[r2SCAN shifted to the HSE06 gap] In₂HfO₅ (indium hafnium oxide) (space group Pnma, No. 62): direct absorption edge (α = 1 μm⁻¹) = 3.31 eV, theoretical E_onset − Eg = 0.19 eV, direct absorption edge (α = 10 μm⁻¹) = 4.34 eV, direct optical absorption coefficient α at λ = 589 nm = 0.00 per μm, maximum theoretical PV efficiency for a 0.5-micrometer-thick absorber (direct absorption only) = 2.0 %
[r2SCAN shifted to the HSE06 gap + SOC] KBiCdCl₆ (potassium bismuth cadmium chloride) (space group P3̄1c, No. 163): direct absorption edge (α = 1 μm⁻¹) = 3.98 eV, theoretical E_onset − Eg = 0.03 eV, direct absorption edge (α = 10 μm⁻¹) = 3.98 eV, direct optical absorption coefficient α at λ = 589 nm = 0.00 per μm, maximum theoretical PV efficiency for a 0.5-micrometer-thick absorber (direct absorption only) = 0.0 %
[r2SCAN shifted to the HSE06 gap] wurtzite-derived MoN₄Zn₃: direct absorption edge (α = 1 μm⁻¹) = 3.66 eV, theoretical E_onset − Eg = 0.37 eV, direct absorption edge (α = 10 μm⁻¹) = 3.73 eV, direct optical absorption coefficient α at λ = 589 nm = 0.00 per μm, maximum theoretical PV efficiency for a 0.5-micrometer-thick absorber (direct absorption only) = 0.6 %
[r2SCAN+rVV10 shifted to the HSE06 gap] CsCaIrCl6 (space group P312): direct absorption edge (α = 1 μm⁻¹) = 3.91 eV, theoretical E_onset − Eg = 0.06 eV, direct absorption edge (α = 10 μm⁻¹) = 5.66 eV, direct optical absorption coefficient α at λ = 589 nm = 0.00 per μm, maximum theoretical PV efficiency for a 0.5-micrometer-thick absorber (direct absorption only) = 0.1 %
[r2SCAN+rVV10 shifted to the HSE06 gap] BrF₂KSn (space group P2₁/m, No. 11): direct absorption edge (α = 1 μm⁻¹) = 4.67 eV, theoretical E_onset − Eg = 0.13 eV, direct absorption edge (α = 10 μm⁻¹) = 4.83 eV, direct optical absorption coefficient α at λ = 589 nm = 0.00 per μm, maximum theoretical PV efficiency for a 0.5-micrometer-thick absorber (direct absorption only) = 0.0 %
[r2SCAN+rVV10 shifted to the HSE06 gap] SrCaNI (space group R3m): direct absorption edge (α = 1 μm⁻¹) = 3.17 eV, theoretical E_onset − Eg = 0.05 eV, direct absorption edge (α = 10 μm⁻¹) = 3.70 eV, direct optical absorption coefficient α at λ = 589 nm = 0.00 per μm, maximum theoretical PV efficiency for a 0.5-micrometer-thick absorber (direct absorption only) = 2.9 %
[r2SCAN+U shifted to the HSE06 gap] RbNa₂UBr₆ (rubidium sodium uranium bromide) (space group R3, No. 146): direct absorption edge (α = 1 μm⁻¹) = 3.19 eV, theoretical E_onset − Eg = 0.04 eV, direct absorption edge (α = 10 μm⁻¹) = 3.46 eV, direct optical absorption coefficient α at λ = 589 nm = 0.00 per μm, maximum theoretical PV efficiency for a 0.5-micrometer-thick absorber (direct absorption only) = 2.0 %
[r2SCAN+U shifted to the HSE06 gap] KUCl₅ (potassium uranium chloride) (space group C2/c, No. 15): direct absorption edge (α = 1 μm⁻¹) = 4.52 eV, theoretical E_onset − Eg = 1.15 eV, direct absorption edge (α = 10 μm⁻¹) = 4.88 eV, direct optical absorption coefficient α at λ = 589 nm = 0.00 per μm, maximum theoretical PV efficiency for a 0.5-micrometer-thick absorber (direct absorption only) = 0.1 %
[r2SCAN shifted to the HSE06 gap] CaIrO3-type Al2O3 (space group Cmcm): direct absorption edge (α = 1 μm⁻¹) = 6.56 eV, theoretical E_onset − Eg = 0.06 eV, direct absorption edge (α = 10 μm⁻¹) = 8.05 eV, direct optical absorption coefficient α at λ = 589 nm = 0.00 per μm, maximum theoretical PV efficiency for a 0.5-micrometer-thick absorber (direct absorption only) = 0.0 %
[r2SCAN shifted to the HSE06 gap] vanadium dioxyfluoride (space group P1, No. 1): direct absorption edge (α = 1 μm⁻¹) = 3.16 eV, theoretical E_onset − Eg = 0.20 eV, direct absorption edge (α = 10 μm⁻¹) = 3.70 eV, direct optical absorption coefficient α at λ = 589 nm = 0.00 per μm, maximum theoretical PV efficiency for a 0.5-micrometer-thick absorber (direct absorption only) = 3.4 %
[r2SCAN+rVV10 shifted to the HSE06 gap] (NH₄)₂Zn₂P₆O₁₈·8H₂O (space group P1̄, No. 2): direct absorption edge (α = 1 μm⁻¹) = 7.83 eV, theoretical E_onset − Eg = 0.84 eV, direct absorption edge (α = 10 μm⁻¹) = 8.87 eV, direct optical absorption coefficient α at λ = 589 nm = 0.00 per μm, maximum theoretical PV efficiency for a 0.5-micrometer-thick absorber (direct absorption only) = 0.0 %
[r2SCAN+rVV10 shifted to the HSE06 gap] C₁₅H₁₅F₃O (space group P2₁, No. 4): direct absorption edge (α = 1 μm⁻¹) = 4.64 eV, theoretical E_onset − Eg = 0.00 eV, direct absorption edge (α = 10 μm⁻¹) = 4.64 eV, direct optical absorption coefficient α at λ = 589 nm = 0.00 per μm, maximum theoretical PV efficiency for a 0.5-micrometer-thick absorber (direct absorption only) = 0.0 %
[r2SCAN+rVV10 shifted to the HSE06 gap] BiBrCl₂ (space group Cm, No. 8): direct absorption edge (α = 1 μm⁻¹) = 3.92 eV, theoretical E_onset − Eg = 0.11 eV, direct absorption edge (α = 10 μm⁻¹) = 4.34 eV, direct optical absorption coefficient α at λ = 589 nm = 0.00 per μm, maximum theoretical PV efficiency for a 0.5-micrometer-thick absorber (direct absorption only) = 0.1 %
[r2SCAN shifted to the HSE06 gap] reidite (zirconium silicate): direct absorption edge (α = 1 μm⁻¹) = 6.09 eV, theoretical E_onset − Eg = 0.10 eV, direct absorption edge (α = 10 μm⁻¹) = 6.15 eV, direct optical absorption coefficient α at λ = 589 nm = 0.00 per μm, maximum theoretical PV efficiency for a 0.5-micrometer-thick absorber (direct absorption only) = 0.0 %
[r2SCAN+rVV10 shifted to the HSE06 gap] Rb2KPuBr6 (space group P21/c): direct absorption edge (α = 1 μm⁻¹) = 5.52 eV, theoretical E_onset − Eg = 1.95 eV, direct absorption edge (α = 10 μm⁻¹) = 5.60 eV, direct optical absorption coefficient α at λ = 589 nm = 0.00 per μm, maximum theoretical PV efficiency for a 0.5-micrometer-thick absorber (direct absorption only) = 0.1 %
[r2SCAN+rVV10 shifted to the HSE06 gap] Al₂Se₂Te₂Zn (space group P1, No. 1): direct absorption edge (α = 1 μm⁻¹) = 2.92 eV, theoretical E_onset − Eg = 0.16 eV, direct absorption edge (α = 10 μm⁻¹) = 3.49 eV, direct optical absorption coefficient α at λ = 589 nm = 0.00 per μm, maximum theoretical PV efficiency for a 0.5-micrometer-thick absorber (direct absorption only) = 5.9 %
[r2SCAN shifted to the HSE06 gap] NaMoSbO5 (space group P21/c): direct absorption edge (α = 1 μm⁻¹) = 4.50 eV, theoretical E_onset − Eg = 0.13 eV, direct absorption edge (α = 10 μm⁻¹) = 4.51 eV, direct optical absorption coefficient α at λ = 589 nm = 0.00 per μm, maximum theoretical PV efficiency for a 0.5-micrometer-thick absorber (direct absorption only) = 0.0 %
[r2SCAN+rVV10 shifted to the HSE06 gap] Cs₂LiAgCl₄ (cesium lithium silver chloride) (space group P4mm, No. 99): direct absorption edge (α = 1 μm⁻¹) = 5.09 eV, theoretical E_onset − Eg = 0.94 eV, direct absorption edge (α = 10 μm⁻¹) = 5.99 eV, direct optical absorption coefficient α at λ = 589 nm = 0.00 per μm, maximum theoretical PV efficiency for a 0.5-micrometer-thick absorber (direct absorption only) = 0.0 %
[r2SCAN shifted to the HSE06 gap] F₇GeLa (space group P2₁/c, No. 14): direct absorption edge (α = 1 μm⁻¹) = 8.90 eV, theoretical E_onset − Eg = 0.02 eV, direct absorption edge (α = 10 μm⁻¹) = 9.04 eV, direct optical absorption coefficient α at λ = 589 nm = 0.00 per μm, maximum theoretical PV efficiency for a 0.5-micrometer-thick absorber (direct absorption only) = 0.0 %
[r2SCAN+U shifted to the HSE06 gap] Mg₂NiO₃ (magnesium nickel oxide) (space group Immm, No. 71): direct absorption edge (α = 1 μm⁻¹) = 5.43 eV, theoretical E_onset − Eg = 0.18 eV, direct absorption edge (α = 10 μm⁻¹) = 5.55 eV, direct optical absorption coefficient α at λ = 589 nm = 0.00 per μm, maximum theoretical PV efficiency for a 0.5-micrometer-thick absorber (direct absorption only) = 0.0 %
[r2SCAN+rVV10 shifted to the HSE06 gap] Br₄Cl₂PaTl₂ (space group C2/m, No. 12): direct absorption edge (α = 1 μm⁻¹) = 3.82 eV, theoretical E_onset − Eg = 1.06 eV, direct absorption edge (α = 10 μm⁻¹) = 5.78 eV, direct optical absorption coefficient α at λ = 589 nm = 0.00 per μm, maximum theoretical PV efficiency for a 0.5-micrometer-thick absorber (direct absorption only) = 1.7 %
[r2SCAN+rVV10 shifted to the HSE06 gap] LiInSn₂Cl₆ (lithium indium tin chloride) (space group R3, No. 146): direct absorption edge (α = 1 μm⁻¹) = 3.16 eV, theoretical E_onset − Eg = 0.07 eV, direct absorption edge (α = 10 μm⁻¹) = 3.76 eV, direct optical absorption coefficient α at λ = 589 nm = 0.00 per μm, maximum theoretical PV efficiency for a 0.5-micrometer-thick absorber (direct absorption only) = 2.9 %
[r2SCAN+U shifted to the HSE06 gap] Ba3CoMn2O9 (space group C2/m): direct absorption edge (α = 1 μm⁻¹) = 3.10 eV, theoretical E_onset − Eg = 0.31 eV, direct absorption edge (α = 10 μm⁻¹) = 3.78 eV, direct optical absorption coefficient α at λ = 589 nm = 0.00 per μm, maximum theoretical PV efficiency for a 0.5-micrometer-thick absorber (direct absorption only) = 3.9 %
[r2SCAN shifted to the HSE06 gap] gadolinium zirconate (space group C2/m, No. 12): direct absorption edge (α = 1 μm⁻¹) = 6.21 eV, theoretical E_onset − Eg = 0.43 eV, direct absorption edge (α = 10 μm⁻¹) = 6.44 eV, direct optical absorption coefficient α at λ = 589 nm = 0.00 per μm, maximum theoretical PV efficiency for a 0.5-micrometer-thick absorber (direct absorption only) = 0.0 %